With r2SCAN+SOC, we obtain for La4Zn2Al (space group R-3m) an E_form of -0.24 eV atom⁻¹.
With MS0, we obtain for Sc2RePt3Si4 (space group P-4m2) a calculated band-gap energy of 0.00 eV.
With PBEsol+DMFT, we obtain for Cu₃Ni₄ (space group #139) (with the lattice vectors of Zn₄Cu₃) a long-time d-shell moment in the paramagnet (maximum over sites) of 0.429 μB, a maximum short-time (τ = 0) d-shell moment of 1.030 μB and a quasi-particle mass in units of the bare band mass of 2.805.
Calculations on tetragonal BaO₄W (uniaxial ε_[001] = -3.6%, ε_⊥ = 0) with mBEEF yield a calculated band-gap energy of 5.15 eV.
Calculations on Cd5BeS5Se (space group Cm) with r2SCAN yield an electron effective mass of 0.18 m_0.
With PBEsol+D3, we obtain for BaCl₆Si (space group #225) (remark: doubtful) a harmonic average of the effective mass of holes over crystal directions of 3.079 m_0.
With HSE06, we obtain for Li₃Ti₅ (space group #123) a calculated band-gap energy of 0.00 eV.
With PBEsol, we obtain for Ca₂MoN₄Sr (space group #31) (at a pressure of 4 GPa) a cell volume per atom of 14.4 Å³ per atom.
With PBEsol, we obtain for KCdGeO3F (space group P-6m2) an electron effective mass of 0.29 m_0.
Calculations on Ni6Cu2Sn4BiSb (space group P1) with PBEsol yield a cell volume per atom of 16.7 Å³ per atom.
With HSE06, we obtain for As₃Cd₂PSi₂ (space group #8) (P1 chemical order, 50% hetero-pairs) a calculated band-gap energy of 0.00 eV.
With r2SCAN, we obtain for In₂O₇Si₂ (space group #11) (uniaxial [100] strain of -0.75%) (remark: doubtful) a harmonic average of the effective mass of holes over crystal directions of 3.691 m_0.
Calculations on SeO3 (space group P-421c) (at 2 GPa) with rev-vdW-DF2 yield an electron effective mass of 0.56 m_0.
Calculations on Ca₂SSb₂Sr₂ (space group #139) (+2.25% [001]/[110] shear strain) with HSE06 yield an average distance from each atom to its closest neighbor of 2.922 Å, a d_min(Ca–first shell) of 2.595 Å and a maximum first-shell bond length around calcium of 2.595 Å.
With r2SCAN, we obtain for Al₅Ni₂Pt (space group #139) a calculated band-gap energy of 0.00 eV.
Calculations on Ir₁₀TaV (space group #44) ((001) in-plane biaxial strain of +2.4%) with r2SCAN yield a N(E) within ~0.4 eV of E_F of 0.881 states/eV per atom, an E_strain of 31.23 meV atom⁻¹ and a direction-averaged in-plane stress σ_ip (positive for tension) of 13.82 GPa.
Calculations on AlLa₄O₁₂Y₃ (space group #2) ((100) in-plane biaxial strain of +1.2%) with r2SCAN yield a cell volume per atom of 14.4 Å³ per atom.
With r2SCAN+D3(BJ), we obtain for S₂TaTe₂W (space group #156) ((0001) in-plane biaxial strain of -1.2%) a cell volume per atom of 21.6 Å³ per atom.
Calculations on CoCu₅Pd₃ (space group #44) with SevenNet-0 (machine-learned potential) yield an E_form of -0.03 eV atom⁻¹.
Calculations on Pt₂S₃ (space group #166) (at a pressure of 3 GPa) with r2SCAN+D3(BJ) yield a lattice parameter a of 3.558 Å, a cell parameter along the c axis of 46.35 Å, a calculated density of 9.537 g/cm3, an average distance from each atom to its closest neighbor of 2.347 Å, a d_min(S–first shell) of 2.299 Å and a maximum first-shell bond length around sulfur of 2.386 Å.
Calculations on Cu2ZnSnSe2Te2 (space group C2) with r2SCAN yield a lattice parameter a of 13.20 Å, a lattice parameter b of 5.912 Å, a cell parameter along the c axis of 5.900 Å, a calculated density of 5.830 g/cm3, an average distance from each atom to its closest neighbor of 2.488 Å and a conventional unit cell angle β of 116.3 °.
Calculations on Mg4RhHg2Ag (space group R-3m) with SevenNet-0 (machine-learned potential) yield an elastic stiffness coefficient c44 of 9.54 GPa, a Poisson's ratio (Voigt–Reuss–Hill average) of 0.420, a polycrystalline longitudinal sound velocity of 3.260 km s⁻¹, a transverse wave speed c_T in a polycrystalline solid of 1.211 km s⁻¹ and a Debye temperature from elastic constants of 154.2 K.
With r2SCAN, we obtain for Ga4AlBAs6 (space group P3m1) (on the lattice of Ga4AlBP6) an average distance from each atom to its closest neighbor of 2.268 Å and an average first-shell bond length around the As site of 2.305 Å.
With rev-vdW-DF2, we obtain for SSb₈Se₅Te₆ (space group #8) (uniaxial [100] strain of +1.5%) (remark: doubtful: the gap is so narrow that the bands may be inverted) an electron effective mass of 0.14 m_0.
Calculations on CuS₂C₂O₆H₆ (space group #2) with HSE06+D3(BJ) yield a maximum atom-resolved spin moment of 0.806 μB.
Calculations on TaO2 (space group P21/c) with HSE06 yield a calculated density of 10.11 g/cm3, an average distance from each atom to its closest neighbor of 1.973 Å, a lattice parameter a of 5.685 Å, a lattice parameter b of 4.859 Å, a cell parameter along the c axis of 5.702 Å and a conventional unit cell angle β of 117.4 °. Experimentally, TaO2 (tetragonal, P42/mnm) has a density of 10 g/cm³ (298 K).
With LDA, we obtain for CuS (space group C2/m) (remark: doubtful: it relaxed to a cell whose proportions differ from the given one's by over 8%) a N(E) within ~0.2 eV of E_F of 0.456 states/eV per atom and a mean Fermi velocity ⟨v_F⟩ of 7.062 10⁵ m/s.
With LDA, we obtain for F₆GeLi₂ (space group #150) (remark: doubtful: it includes the strain energy of another functional's geometry) an E_form of -2.96 eV atom⁻¹.
Calculations on AuCo₄Sn₅ (space group #123) with PBEsol yield a N(E) within ~0.2 eV of E_F of 0.816 states/eV per atom, a spin polarization around the Fermi energy of -42.51 % and a maximum atom-resolved spin moment of 0.647 μB.
With rigid-ion Morse (force field), we obtain for GeMg₄O₈Si (space group #216) ((001) in-plane biaxial strain of -0.75%) a cell volume per atom of 10.0 Å³ per atom.
With r2SCAN, we obtain for Al₃Fe₄Mn (space group #123) (remark: doubtful: it relaxed to a cell whose proportions differ from the given one's by over 8%) a lowest zone-centre optic mode frequency (negative when imaginary) of 93.40 cm⁻¹.
Calculations on CoIr₂Pd₂ (space group #139) with r2SCAN yield a spin polarization around the Fermi energy of 7.26 % and a maximum atom-resolved spin moment of 2.055 μB.